Simulation summary

crystal; symmetry; system; theory; avg. Fermi velocity vF [10⁵ m/s]; strain energy per atom [meV/atom]; average in-plane stress (tensile positive) [GPa]
WCu3; Fm-3m, cubic; -3.6% (001) biaxial strain; PBEsol; 3.384; 0.609; 0.034